Relaxed structures from a DFT study of these cases:
- C on Si's site with added H near the interface of Si4O5N2 on Si(001)
- C on Si's site near the interface of Si4O5N2 on Si(001)

They can include metastable forms and reference structures, such as a clean host or a free molecule. Learned potentials proposed many of the starting structures, and made any amorphous part.

A periodic cell (CH7N22O54Si153, charge -1), relaxed in r2SCAN:
237
Lattice="11.5491 0 0 0 11.5491 0 -0.5436 -0.5228 28.8671" pbc="T T T"
O 10.925 7.293 0.154
O 0.421 11.35 0.299
O 3.33 11.319 0.328
Si 10.326 11.413 0.509
Si 2.21 3.561 0.649
Si 9.315 3.84 0.569
O 5.177 6.03 0.597
Si 4.973 11.257 0.633
Si 4.6 7.541 0.659
Si 5.208 3.289 0.825
Si 9.486 7.45 1.007
Si 2.301 7.592 1.018
Si 1.872 11.351 1.124
Si 9.59 1.789 1.817
O 5.596 8.081 1.83
Si 5.497 5.238 2.044
Si 1.823 5.53 2.02
Si 9.583 9.578 1.974
Si 5.516 1.466 2.138
Si 1.869 1.828 2.229
Si 9.406 5.515 2.228
Si 5.571 9.668 2.294
Si 1.849 9.425 2.385
Si 7.617 1.724 3.279
Si 11.391 1.858 3.411
Si 7.423 5.599 3.431
Si 11.439 5.565 3.422
Si 7.65 9.653 3.408
Si 3.677 5.563 3.512
Si 11.374 9.454 3.524
Si 3.726 1.729 3.635
Si 3.722 9.567 3.745
Si 7.538 7.606 4.724
Si 7.622 -0.064 4.837
Si 7.548 3.65 4.761
Si 11.438 3.708 4.847
Si 11.395 7.498 4.821
Si 11.403 11.45 4.79
Si 3.739 3.69 4.924
Si 3.734 7.515 4.885
Si 3.678 11.451 5.058
Si 9.526 -0.102 6.208
Si 5.681 3.676 6.232
Si 9.501 3.705 6.164
Si 1.773 7.538 6.204
Si 9.456 7.531 6.154
Si 5.676 7.558 6.2
Si 5.692 11.43 6.236
Si 1.706 -0.111 6.267
Si 1.788 3.688 6.251
Si 9.5 9.48 7.529
Si 1.772 1.785 7.629
Si 5.669 1.771 7.609
Si 9.543 1.806 7.577
Si 1.795 5.633 7.6
Si 5.693 5.63 7.571
Si 9.499 5.623 7.554
Si 1.753 9.481 7.555
Si 5.656 9.486 7.569
Si 3.72 1.748 8.946
Si 7.614 1.793 8.91
Si 3.741 5.649 8.946
Si 7.605 5.615 8.933
Si -0.137 9.489 8.942
Si 3.688 9.503 8.898
Si 7.59 9.495 8.913
Si -0.111 1.759 9.011
Si -0.124 5.654 8.978
Si 7.608 7.56 10.247
Si 3.714 -0.168 10.324
Si 7.613 -0.114 10.268
Si -0.139 3.696 10.321
Si 3.714 3.682 10.276
Si 7.545 3.686 10.284
Si 3.717 7.612 10.296
Si -0.072 7.621 10.352
Si -0.072 11.358 10.398
Si 5.687 -0.133 11.589
Si 9.455 3.651 11.628
Si 9.514 7.621 11.633
Si 5.687 7.687 11.567
Si 9.503 -0.15 11.691
Si 1.803 3.653 11.662
Si 5.614 3.696 11.657
Si 1.856 7.625 11.789
Si 1.877 11.298 11.83
Si 9.487 5.628 12.843
Si 5.532 5.74 12.834
Si 5.818 9.566 12.926
Si 5.551 1.732 13.008
Si 1.773 5.588 12.979
Si 1.757 1.742 13.082
Si 9.436 1.767 13.066
Si 9.512 9.501 13.086
Si 1.981 9.445 13.413
Si 7.51 5.808 14.029
Si -0.215 5.447 14.252
Si 3.692 5.74 14.329
H 4.262 9.38 14.258
Si -0.196 1.71 14.448
Si 7.453 1.739 14.386
Si -0.121 9.422 14.44
Si 3.663 1.668 14.463
Si 7.596 9.636 14.455
C 3.329 9.406 14.89
Si 7.282 3.896 15.265
Si -0.186 7.36 15.55
Si 7.472 7.586 15.576
Si 3.588 3.78 15.722
Si -0.254 -0.225 15.832
Si -0.295 3.617 15.831
Si 3.563 7.668 15.831
Si 3.572 11.148 15.786
Si 7.563 -0.034 16.036
Si 9.015 3.862 16.725
Si 5.554 4.499 16.773
Si 9.412 7.083 16.77
Si 1.626 6.878 16.935
Si 5.662 6.892 16.91
Si 1.686 0.146 17.035
H 1.794 1.641 17.05
Si 1.679 4.367 17.047
Si 5.49 -0.128 17.263
N 9.229 5.423 17.412
Si 9.601 -0.036 17.482
O 8.237 2.743 17.731
O 5.333 10.069 18.249
O 5.984 3.951 18.306
O 1.309 7.818 18.26
N 5.559 1.314 18.357
N 9.722 7.628 18.415
O 10.166 1.117 18.549
Si 6.823 2.576 18.538
O 1.937 3.702 18.541
O 6.238 6.987 18.469
O 9.426 10.233 18.474
Si 9.655 6 18.939
Si 1.787 -0.078 19.358
Si 9.335 8.929 19.422
O 11.086 5.433 19.457
N 3.504 -0.133 19.616
O 3.366 8.642 19.596
Si 4.38 9.914 19.576
Si 1.756 8.354 19.706
Si 4.483 1.296 19.751
N 0.993 1.474 19.949
Si 7.082 7.05 19.855
Si 10.815 1.314 20.037
O 7.335 2.285 20.043
Si 1.874 3.022 20.013
N 7.747 8.649 20.015
N 8.437 5.914 20.117
N 1.134 9.971 20.07
N 3.437 2.505 20.548
O 1.313 7.082 20.704
O 7.518 -0.32 20.792
Si 0.401 5.683 20.812
O 10.313 9.02 20.775
O 5.362 9.687 20.846
O 10.559 -0.009 20.927
O 10.101 2.5 20.896
H 6.092 6.807 20.907
O 1.28 4.275 20.968
Si 6.972 9.73 21.07
Si 7 1.172 21.19
Si -0.155 10.184 21.188
N 5.322 1.134 21.304
Si 8.972 5.641 21.72
Si 3.844 1.595 22.044
N 10.709 5.855 22.026
H 2.854 0.516 22.082
O 8.578 4.155 22.229
Si 9.202 2.668 22.256
O 7.938 1.655 22.418
O 8.073 6.692 22.563
O 7.298 9.274 22.608
O 0.5 10.365 22.678
Si 7.216 7.821 23.32
O 5.629 7.429 23.373
O 3.94 2.032 23.619
O 10.116 2.437 23.563
H 1.25 4.739 23.717
Si 10.94 6.16 23.708
O 10.79 7.749 24.06
Si 0.994 10.894 24.156
H 7.065 4.396 24.332
N 0.848 5.464 24.297
O 3.223 8.104 24.338
O 2.505 -0.068 24.368
O 9.637 5.537 24.466
O 0.047 0.568 24.615
Si 4.701 7.523 24.694
Si 3.58 1.04 24.899
Si 10.474 1.675 24.938
N 7.827 7.756 24.923
N 0.872 9.49 25.126
N 7.102 4.962 25.169
Si 8.377 6.094 25.321
Si 10.9 8.756 25.334
O 4.913 0.271 25.412
O 4.594 6.04 25.384
O 9.786 9.92 25.428
Si 2.191 8.51 25.545
O 9.211 0.928 25.624
N 5.374 8.633 25.823
O 11.008 2.795 25.963
Si 1.346 5.551 25.951
Si 7.056 8.839 26.039
N 7.274 10.56 26.027
O 3.038 1.96 26.117
Si 5.731 5.156 26.171
O 1.807 7.079 26.206
Si 8.903 11.016 26.254
O 2.477 4.472 26.38
Si 5.931 -0.072 26.649
O 10.879 7.915 26.71
O 2.953 9.383 26.661
N 5.101 3.681 26.791
N 8.868 6.162 26.945
Si 3.407 3.292 27.006
N 0.005 5.258 26.998
Si 4.451 9.113 27.178
O 6.49 1.31 27.289
Si -0.388 3.618 27.34
O 6.297 6.043 27.419
Si 10.46 6.512 27.419
O 7.454 8.388 27.556
O 9.24 10.998 27.843
Si 6.086 2.762 27.927
N 5.104 10.55 27.878
Si 7.63 6.803 27.956
O 0.736 2.839 28.191
O 4.385 7.896 28.221
O 9.896 3.591 28.31
O 7.444 3.447 28.478
H 1.237 7.312 28.528
N 3.203 2.99 28.721

A periodic cell (CH7N22O54Si153, charge -1), relaxed in r2SCAN:
237
Lattice="11.5491 0 0 0 11.5491 0 -0.5436 -0.5228 28.8671" pbc="T T T"
O 10.915 7.291 0.155
O 3.308 11.327 0.336
O 0.402 11.354 0.31
Si 10.306 11.417 0.513
Si 9.304 3.84 0.571
O 5.152 6.026 0.6
Si 4.952 11.255 0.635
Si 2.197 3.558 0.657
Si 4.576 7.538 0.661
Si 5.193 3.283 0.828
Si 9.475 7.447 1.006
Si 2.276 7.587 1.029
Si 1.85 11.354 1.137
Si 9.567 1.791 1.825
O 5.565 8.076 1.839
Si 5.473 5.234 2.046
Si 1.797 5.522 2.038
Si 9.559 9.577 1.973
Si 5.491 1.463 2.147
Si 1.841 1.832 2.247
Si 9.385 5.515 2.231
Si 5.542 9.665 2.297
Si 1.821 9.424 2.393
Si 7.592 1.726 3.285
Si 11.355 1.863 3.434
Si 7.397 5.602 3.427
Si 11.403 5.556 3.448
Si 7.623 9.652 3.407
Si 3.655 5.559 3.521
Si 11.342 9.454 3.532
Si 3.702 1.729 3.647
Si 3.695 9.566 3.751
Si 7.505 7.606 4.723
Si 7.59 -0.067 4.839
Si 7.508 3.658 4.763
Si 11.357 7.498 4.835
Si 11.365 11.448 4.804
Si 3.704 3.689 4.939
Si 11.374 3.705 4.893
Si 3.703 7.514 4.891
Si 3.647 11.448 5.065
Si 9.482 -0.107 6.223
Si 5.653 3.679 6.24
Si 9.415 3.71 6.221
Si 1.74 7.537 6.208
Si 9.409 7.532 6.165
Si 5.646 7.557 6.203
Si 5.662 11.427 6.241
Si 1.674 -0.113 6.272
Si 1.748 3.69 6.265
Si 9.45 9.475 7.546
Si 1.726 1.782 7.633
Si 5.632 1.769 7.613
Si 9.45 1.782 7.617
Si 1.751 5.638 7.61
Si 5.654 5.634 7.58
Si 9.433 5.653 7.605
Si 1.716 9.478 7.559
Si 5.619 9.482 7.574
Si 3.687 1.756 8.937
Si 3.705 5.652 8.947
Si 3.654 9.493 8.898
Si 7.535 9.49 8.942
Si 11.369 9.482 8.936
Si 7.522 1.735 8.993
Si 11.373 1.779 8.991
Si -0.166 5.675 8.995
Si 7.526 5.65 8.998
Si -0.159 -0.17 10.34
Si 3.654 -0.162 10.298
Si -0.157 3.705 10.316
Si 3.688 3.683 10.271
Si 7.529 3.678 10.295
Si 3.646 7.606 10.302
Si 7.514 7.61 10.345
Si -0.091 7.636 10.374
Si 7.487 11.358 10.393
Si 9.449 3.647 11.632
Si 5.603 3.67 11.635
Si 9.483 7.63 11.641
Si 1.784 -0.192 11.715
Si 9.459 -0.153 11.701
Si 1.784 3.673 11.66
Si 5.543 7.697 11.683
Si 1.83 7.706 11.825
Si 5.504 11.323 11.755
Si 9.5 5.629 12.839
Si 5.546 5.686 12.835
Si 1.784 5.624 12.944
Si 5.564 1.744 13.024
Si 1.773 1.754 13.052
Si 9.458 1.767 13.077
Si 9.448 9.503 13.092
Si 5.388 9.482 13.328
Si 2.071 9.712 13.454
Si 7.529 5.792 14.024
Si -0.186 5.459 14.234
Si 3.715 5.691 14.294
H 2.089 11.043 14.344
Si -0.153 1.71 14.449
Si 3.692 1.708 14.447
Si 7.482 1.724 14.388
Si -0.127 9.443 14.411
C 3.834 9.389 14.549
Si 7.508 9.631 14.52
Si 7.325 3.879 15.264
Si -0.12 7.385 15.514
Si 7.554 7.557 15.585
Si 3.704 11.111 15.605
Si 3.641 3.777 15.715
Si 3.793 7.693 15.653
Si -0.199 -0.229 15.838
Si -0.243 3.637 15.819
Si 7.615 -0.026 16.061
Si 9.068 3.863 16.718
Si 5.61 4.483 16.774
Si 1.772 6.974 16.823
Si 9.507 7.085 16.766
Si 5.754 6.86 16.894
Si 1.811 0.019 16.967
H 2.024 1.51 16.965
Si 1.758 4.405 17.015
Si 5.532 -0.124 17.232
N 9.274 5.428 17.399
Si 9.664 -0.037 17.477
O 8.284 2.749 17.724
O 1.427 7.859 18.18
O 5.364 10.072 18.221
N 5.604 1.315 18.347
O 6.03 3.946 18.31
N 9.783 7.626 18.416
O 10.192 1.124 18.548
Si 6.871 2.569 18.532
O 1.989 3.739 18.516
O 6.26 6.996 18.471
O 9.475 10.231 18.468
Si 9.684 5.995 18.932
Si 1.84 -0.083 19.309
O 11.104 5.407 19.448
Si 9.384 8.929 19.417
N 3.551 -0.128 19.603
O 3.419 8.643 19.602
Si 4.426 9.919 19.558
Si 4.527 1.3 19.737
Si 1.807 8.36 19.66
Si 7.114 7.059 19.85
N 1.042 1.479 19.887
Si 10.866 1.32 20.021
O 7.388 2.279 20.035
Si 1.92 3.032 19.978
N 7.793 8.652 20.005
N 1.174 9.971 20.035
N 8.462 5.918 20.107
N 3.477 2.51 20.53
O 1.333 7.082 20.637
O 7.566 -0.319 20.794
Si 0.431 5.68 20.79
O 10.356 9.027 20.771
O 5.409 9.698 20.826
O 10.624 -0.001 20.918
O 10.158 2.501 20.894
O 1.316 4.276 20.946
H 6.125 6.826 20.905
Si 7.016 9.732 21.06
Si 7.042 1.173 21.185
Si -0.1 10.185 21.168
N 5.362 1.145 21.296
Si 8.999 5.644 21.709
Si 3.878 1.598 22.029
N 10.74 5.863 22.015
H 2.89 0.516 22.063
Si 9.244 2.669 22.245
O 8.616 4.154 22.211
O 7.98 1.657 22.412
O 8.09 6.684 22.558
O 7.324 9.267 22.599
O 0.549 10.355 22.662
Si 7.229 7.816 23.313
O 5.639 7.432 23.369
O 3.961 2.03 23.609
O 10.146 2.445 23.562
H 1.261 4.74 23.72
Si 10.953 6.162 23.702
O 10.796 7.749 24.06
Si 1.01 10.888 24.147
H 7.067 4.39 24.33
N 0.854 5.463 24.3
O 3.227 8.096 24.338
O 2.516 -0.066 24.361
O 9.646 5.538 24.457
O 0.051 0.554 24.604
Si 4.708 7.518 24.69
Si 3.59 1.043 24.89
Si 10.485 1.668 24.933
N 7.832 7.752 24.919
N 0.877 9.488 25.123
N 7.108 4.955 25.167
Si 8.383 6.089 25.314
Si 10.905 8.755 25.335
O 4.917 0.272 25.415
O 4.6 6.032 25.375
O 9.788 9.916 25.436
Si 2.194 8.504 25.543
O 9.214 0.923 25.61
N 5.376 8.624 25.827
O 11.014 2.781 25.97
Si 1.344 5.548 25.955
Si 7.058 8.835 26.036
N 7.273 10.557 26.029
O 3.04 1.962 26.107
Si 5.733 5.148 26.168
O 1.808 7.076 26.211
Si 8.902 11.017 26.251
O 2.474 4.471 26.387
Si 5.929 -0.077 26.654
O 10.882 7.911 26.71
O 2.955 9.379 26.659
N 5.098 3.677 26.795
N 8.867 6.157 26.941
Si 3.403 3.288 27.007
N 0.001 5.253 27
Si 4.45 9.105 27.179
O 6.486 1.304 27.3
Si -0.396 3.612 27.343
O 6.294 6.037 27.418
Si 10.457 6.51 27.419
O 7.455 8.383 27.553
O 9.231 11.01 27.843
Si 6.077 2.757 27.933
N 5.095 10.545 27.884
Si 7.628 6.797 27.951
O 0.72 2.834 28.203
O 4.372 7.89 28.225
O 9.882 3.588 28.307
O 7.43 3.447 28.486
H 1.214 7.302 28.539
N 3.189 2.983 28.723

A periodic cell (CH7N22O54Si153, charge -1), relaxed in r2SCAN:
237
Lattice="11.5491 0 0 0 11.5491 0 -0.5436 -0.5228 28.8671" pbc="T T T"
O 10.899 7.296 0.169
O 0.373 11.345 0.302
O 3.276 11.316 0.319
Si 10.279 11.418 0.504
Si 9.286 3.841 0.578
O 5.113 6.02 0.586
Si 4.543 7.533 0.65
Si 4.92 11.247 0.626
Si 2.181 3.552 0.655
Si 5.181 3.279 0.83
Si 9.453 7.446 1.012
Si 2.244 7.587 1.023
Si 1.822 11.347 1.126
Si 9.535 1.785 1.818
O 5.529 8.07 1.83
Si 5.441 5.237 2.036
Si 1.764 5.519 2.027
Si 9.523 9.579 1.967
Si 5.454 1.449 2.135
Si 1.808 1.825 2.238
Si 9.35 5.514 2.236
Si 5.503 9.658 2.29
Si 1.787 9.421 2.389
Si 7.547 1.714 3.262
Si 11.321 1.856 3.426
Si 7.351 5.608 3.413
Si 11.37 5.551 3.443
Si 7.582 9.649 3.396
Si 3.62 5.554 3.511
Si 11.305 9.453 3.527
Si 3.667 1.719 3.637
Si 3.659 9.56 3.748
Si 7.436 3.647 4.721
Si 7.456 7.607 4.713
Si 7.543 -0.069 4.825
Si 11.315 7.494 4.829
Si 11.324 11.444 4.802
Si 3.657 3.681 4.924
Si 11.324 3.698 4.883
Si 3.662 7.507 4.885
Si 3.607 11.443 5.06
Si 9.429 -0.107 6.208
Si 1.705 3.676 6.249
Si 5.601 3.671 6.228
Si 9.327 3.697 6.159
Si 1.698 7.53 6.201
Si 9.358 7.527 6.15
Si 5.601 7.554 6.201
Si 5.62 11.424 6.237
Si 1.633 11.431 6.268
Si 9.336 5.617 7.547
Si 9.388 9.475 7.526
Si 1.678 1.777 7.629
Si 5.578 1.766 7.611
Si 9.37 1.801 7.576
Si 1.7 5.621 7.59
Si 5.6 5.623 7.571
Si 1.671 9.471 7.552
Si 5.572 9.48 7.573
Si 3.638 1.742 8.945
Si 11.287 1.804 8.931
Si 3.655 5.64 8.939
Si 11.281 5.603 8.897
Si 3.608 9.494 8.9
Si 7.485 9.487 8.946
Si 11.305 9.485 8.903
Si 7.466 1.736 8.993
Si 7.465 5.647 8.998
Si 11.291 7.55 10.222
Si 3.604 -0.173 10.322
Si 11.286 -0.123 10.262
Si 3.656 3.676 10.275
Si 7.492 3.678 10.303
Si 11.353 3.695 10.305
Si 3.601 7.598 10.292
Si 7.431 7.61 10.357
Si 7.425 11.357 10.399
Si 1.645 -0.162 11.619
Si 9.422 3.646 11.635
Si 1.63 7.56 11.596
Si 9.415 7.616 11.628
Si 9.408 -0.152 11.689
Si 1.758 3.659 11.667
Si 5.569 3.676 11.651
Si 5.474 7.72 11.737
Si 5.457 11.31 11.796
Si 9.481 5.625 12.846
Si 5.526 5.693 12.859
Si 1.643 9.472 12.891
Si 5.556 1.744 13.036
Si 1.76 5.624 12.957
Si 1.758 1.718 13.056
Si 9.451 1.76 13.076
Si 9.397 9.5 13.08
Si 5.466 9.51 13.424
Si 7.519 5.783 14.044
Si -0.201 5.468 14.249
Si 3.71 5.755 14.328
Si -0.177 9.436 14.32
H 3.199 9.424 14.277
Si 7.487 1.725 14.397
Si -0.154 1.714 14.455
Si 3.694 1.676 14.463
Si 7.546 9.632 14.548
C 4.152 9.441 14.887
Si 7.352 3.867 15.292
Si -0.066 7.413 15.505
Si 7.596 7.549 15.603
Si 3.65 3.791 15.716
Si -0.127 -0.258 15.792
Si -0.222 3.643 15.831
Si 3.924 7.704 15.825
Si 3.901 11.162 15.785
Si 7.681 -0.015 16.074
Si 9.106 3.874 16.743
Si 5.641 4.462 16.798
Si 9.563 7.098 16.77
H 2.041 1.504 16.948
Si 5.835 6.816 16.946
Si 1.821 7.005 16.85
Si 1.876 0.007 16.961
Si 1.783 4.421 17.029
Si 5.657 -0.076 17.335
N 9.328 5.443 17.408
Si 9.741 -0.047 17.459
O 8.339 2.784 17.787
O 1.435 7.872 18.209
O 6.057 3.954 18.347
O 5.456 10.099 18.283
N 5.685 1.342 18.424
N 9.814 7.641 18.424
O 10.273 1.125 18.516
O 2.022 3.749 18.528
O 6.311 6.978 18.519
O 9.511 10.245 18.472
Si 6.931 2.607 18.598
Si 9.727 6.012 18.944
Si 1.886 -0.073 19.32
Si 9.419 8.944 19.424
O 11.151 5.433 19.462
N 3.599 -0.11 19.619
O 3.458 8.664 19.595
Si 4.473 9.935 19.588
Si 1.845 8.375 19.681
Si 4.573 1.319 19.781
N 1.089 1.488 19.892
Si 7.166 7.068 19.888
Si 10.912 1.329 20.007
Si 1.959 3.046 19.992
N 7.831 8.668 20.025
O 7.433 2.319 20.105
N 8.511 5.927 20.124
N 1.221 9.987 20.057
N 3.514 2.528 20.555
O 1.379 7.097 20.664
O 7.586 -0.304 20.818
Si 0.471 5.696 20.81
O 10.396 9.038 20.774
O 10.653 0.009 20.899
O 10.193 2.505 20.88
H 6.178 6.842 20.945
O 5.438 9.701 20.868
O 1.353 4.288 20.96
Si 7.048 9.742 21.085
Si 7.076 1.187 21.23
Si -0.069 10.202 21.174
N 5.395 1.164 21.345
Si 9.038 5.644 21.725
N 10.774 5.869 22.031
H 2.918 0.529 22.077
Si 3.9 1.616 22.06
Si 9.292 2.668 22.244
O 8.659 4.151 22.217
O 8.035 1.651 22.448
O 8.117 6.68 22.571
O 7.358 9.265 22.619
O 0.554 10.382 22.675
Si 7.248 7.809 23.322
O 5.655 7.432 23.369
O 10.21 2.442 23.549
O 3.961 2.049 23.638
H 1.269 4.734 23.744
Si 10.968 6.162 23.72
O 10.801 7.747 24.074
Si 1.015 10.895 24.166
H 7.081 4.375 24.339
N 0.866 5.463 24.319
O 3.231 8.083 24.334
O 2.523 -0.063 24.366
O 9.657 5.533 24.468
O 0.065 0.556 24.65
Si 4.714 7.51 24.685
Si 3.589 1.048 24.907
Si 10.49 1.672 24.938
N 7.84 7.744 24.93
N 0.88 9.485 25.126
N 7.115 4.945 25.173
Si 8.39 6.081 25.323
Si 10.906 8.757 25.345
O 4.917 0.276 25.423
O 4.606 6.022 25.365
O 9.789 9.919 25.435
Si 2.198 8.501 25.539
O 9.203 0.924 25.582
N 5.378 8.615 25.825
O 10.978 2.796 25.982
Si 1.346 5.552 25.975
Si 7.059 8.829 26.039
N 7.267 10.553 26.026
O 3.029 1.96 26.122
Si 5.734 5.139 26.167
O 1.81 7.081 26.222
Si 8.895 11.023 26.239
O 2.476 4.476 26.401
O 2.96 9.388 26.643
Si 5.926 -0.083 26.661
O 10.877 7.916 26.722
N 5.093 3.67 26.796
Si 3.397 3.287 27.017
N 0 5.26 27.016
N 8.866 6.153 26.95
Si 4.448 9.098 27.174
O 6.483 1.295 27.31
Si -0.406 3.62 27.355
O 6.288 6.032 27.417
Si 10.453 6.515 27.434
O 7.45 8.38 27.557
O 9.216 11.028 27.832
Si 6.071 2.751 27.936
N 5.088 10.536 27.885
Si 7.62 6.792 27.953
O 0.717 2.827 28.191
O 4.351 7.88 28.212
O 9.887 3.604 28.341
O 7.428 3.447 28.471
H 1.185 7.313 28.534
N 3.178 2.98 28.729

A periodic cell (CH7N22O54Si153, net moment 1 μB), relaxed in r2SCAN:
237
Lattice="11.5491 0 0 0 11.5491 0 -0.5436 -0.5228 28.8671" pbc="T T T"
O 10.919 7.292 0.16
O 3.322 11.323 0.333
O 0.412 11.351 0.305
Si 10.317 11.414 0.507
Si 2.205 3.559 0.649
Si 9.308 3.841 0.568
O 5.171 6.028 0.6
Si 4.966 11.256 0.631
Si 4.592 7.539 0.66
Si 5.203 3.287 0.823
Si 9.479 7.448 1.006
Si 2.292 7.589 1.016
Si 1.863 11.351 1.126
Si 9.58 1.79 1.816
O 5.578 8.076 1.842
Si 5.49 5.235 2.043
Si 1.813 5.527 2.021
Si 9.573 9.577 1.97
Si 5.507 1.464 2.139
Si 1.858 1.829 2.232
Si 9.397 5.515 2.23
Si 5.56 9.667 2.292
Si 1.84 9.422 2.383
Si 7.608 1.724 3.276
Si 11.378 1.86 3.412
Si 7.414 5.599 3.43
Si 11.427 5.563 3.425
Si 7.641 9.652 3.403
Si 3.668 5.562 3.51
Si 11.363 9.454 3.52
Si 3.718 1.728 3.633
Si 3.712 9.568 3.743
Si 7.528 7.607 4.719
Si 7.613 -0.065 4.832
Si 7.535 3.651 4.76
Si 11.384 7.498 4.818
Si 11.392 11.45 4.787
Si 3.727 3.689 4.922
Si 11.419 3.707 4.855
Si 3.723 7.515 4.88
Si 3.667 11.451 5.056
Si 9.514 -0.103 6.204
Si 1.776 3.688 6.247
Si 5.669 3.675 6.229
Si 9.478 3.704 6.175
Si 1.763 7.538 6.197
Si 9.444 7.532 6.151
Si 5.666 7.557 6.193
Si 5.683 11.43 6.228
Si 1.695 -0.11 6.262
Si 1.739 9.481 7.547
Si 9.492 9.48 7.523
Si 1.759 1.784 7.624
Si 5.656 1.768 7.606
Si 9.525 1.796 7.584
Si 1.78 5.633 7.592
Si 5.679 5.631 7.566
Si 9.483 5.631 7.56
Si 5.647 9.485 7.559
Si 3.707 1.753 8.939
Si 7.593 1.788 8.92
Si 3.727 5.642 8.936
Si 7.584 5.616 8.938
Si -0.147 9.489 8.937
Si 3.678 9.502 8.881
Si 7.578 9.496 8.904
Si -0.123 1.76 9.006
Si -0.135 5.652 8.974
Si 7.605 7.57 10.248
Si 3.687 -0.171 10.306
Si 7.607 -0.127 10.276
Si -0.146 3.696 10.316
Si 3.703 3.681 10.275
Si 7.539 3.685 10.29
Si -0.084 7.62 10.342
Si 3.689 7.613 10.275
Si -0.085 -0.189 10.388
Si 5.648 -0.094 11.585
Si 9.454 3.651 11.627
Si 5.654 7.636 11.553
Si 9.511 7.617 11.635
Si 9.501 -0.142 11.695
Si 1.794 3.653 11.657
Si 5.605 3.692 11.652
Si 1.841 7.615 11.778
Si 1.861 11.311 11.818
Si 9.494 5.625 12.844
Si 5.982 9.559 12.847
Si 5.537 5.718 12.854
Si 5.555 1.749 13.031
Si 1.77 5.584 12.977
Si 1.756 1.749 13.081
Si 9.444 1.773 13.071
Si 9.523 9.503 13.078
Si 1.983 9.448 13.385
Si 7.522 5.802 14.032
H 4.327 9.375 14.193
Si -0.21 5.447 14.255
Si 3.689 5.725 14.326
Si 7.466 1.744 14.393
Si -0.114 9.428 14.45
Si -0.187 1.716 14.453
Si 3.66 1.681 14.466
Si 7.635 9.637 14.518
C 3.397 9.412 14.812
Si 7.289 3.898 15.275
Si -0.178 7.363 15.55
Si 7.486 7.566 15.588
Si 3.593 3.781 15.732
Si -0.238 -0.217 15.837
Si -0.288 3.623 15.839
Si 3.594 7.663 15.804
Si 3.603 11.15 15.764
Si 7.579 -0.011 16.058
Si 9.024 3.863 16.735
Si 5.561 4.496 16.783
Si 9.43 7.083 16.784
Si 1.643 6.897 16.93
Si 5.675 6.889 16.921
Si 1.712 0.123 17.035
H 1.855 1.615 17.029
Si 1.689 4.374 17.054
Si 5.502 -0.124 17.274
N 9.241 5.425 17.416
Si 9.622 -0.036 17.494
O 8.241 2.741 17.73
O 1.325 7.837 18.25
O 5.336 10.067 18.241
O 5.992 3.952 18.31
N 5.566 1.317 18.359
N 9.734 7.628 18.422
O 10.178 1.122 18.549
Si 6.831 2.576 18.547
O 1.947 3.704 18.54
O 6.242 6.992 18.474
O 9.434 10.229 18.471
Si 9.662 5.999 18.949
Si 1.798 -0.079 19.366
Si 9.344 8.929 19.431
O 11.094 5.431 19.457
N 3.515 -0.132 19.612
O 3.376 8.642 19.592
Si 4.388 9.914 19.578
Si 1.765 8.357 19.708
Si 4.491 1.298 19.759
N 1.003 1.474 19.941
Si 7.088 7.052 19.866
Si 10.826 1.317 20.043
O 7.346 2.283 20.047
Si 1.884 3.024 20.016
N 7.754 8.651 20.016
N 8.44 5.914 20.12
N 1.143 9.973 20.072
N 3.446 2.506 20.549
O 1.318 7.082 20.694
O 7.526 -0.319 20.791
Si 0.406 5.682 20.817
O 10.323 9.022 20.777
O 5.372 9.689 20.842
O 10.567 -0.01 20.922
O 10.11 2.502 20.897
H 6.091 6.81 20.91
O 1.286 4.275 20.966
Si 6.981 9.732 21.076
Si 7.01 1.171 21.198
Si -0.146 10.186 21.195
N 5.33 1.137 21.307
Si 8.975 5.642 21.727
N 10.713 5.858 22.027
H 2.862 0.517 22.079
Si 3.852 1.597 22.052
O 8.582 4.154 22.227
Si 9.211 2.67 22.261
O 7.949 1.654 22.421
O 8.072 6.696 22.559
O 7.303 9.275 22.61
O 0.505 10.37 22.681
Si 7.215 7.822 23.325
O 5.628 7.434 23.372
O 3.944 2.034 23.624
O 10.127 2.438 23.563
H 1.229 4.716 23.733
Si 10.942 6.161 23.713
O 10.792 7.748 24.066
Si 0.995 10.896 24.164
H 7.062 4.392 24.335
N 0.847 5.462 24.3
O 3.221 8.105 24.34
O 2.506 -0.067 24.367
O 9.632 5.537 24.461
O 0.047 0.568 24.622
Si 4.698 7.523 24.694
Si 3.58 1.04 24.904
Si 10.474 1.676 24.942
N 7.827 7.755 24.926
N 0.87 9.491 25.131
N 7.1 4.96 25.17
Si 8.375 6.092 25.323
Si 10.899 8.757 25.34
O 4.912 0.272 25.415
O 4.591 6.039 25.382
O 9.784 9.921 25.43
Si 2.189 8.51 25.547
O 9.207 0.929 25.62
N 5.372 8.63 25.827
O 11.002 2.798 25.967
Si 1.343 5.551 25.955
Si 7.054 8.838 26.042
N 7.272 10.559 26.029
O 3.034 1.959 26.12
Si 5.726 5.155 26.17
O 1.803 7.08 26.208
Si 8.9 11.018 26.251
O 2.473 4.472 26.385
Si 5.93 -0.073 26.651
O 10.876 7.917 26.716
O 2.951 9.381 26.666
N 5.097 3.68 26.793
N 8.865 6.159 26.947
Si 3.403 3.292 27.006
N 0.003 5.259 27.004
Si 4.449 9.111 27.179
O 6.489 1.308 27.294
Si -0.392 3.619 27.344
O 6.291 6.042 27.42
Si 10.457 6.513 27.422
O 7.452 8.387 27.559
O 9.234 11.003 27.843
Si 6.083 2.762 27.926
N 5.101 10.549 27.882
Si 7.625 6.801 27.954
O 0.729 2.836 28.195
O 4.383 7.899 28.229
O 9.893 3.594 28.317
O 7.437 3.45 28.481
H 1.226 7.31 28.529
N 3.197 2.989 28.724
